Q: What does RPBE on rescaled r2SCAN geometries give for an unsupported 0.66-nm-thick nanosheet with (001) faces, made of tetragonal Al3Hf in I4/mmm, #139 (D0_22, 3-layer slab with Al termination on both sides)?
A: The g(EF), electronic density of states per atom at the Fermi level is 0.492 states/(eV atom).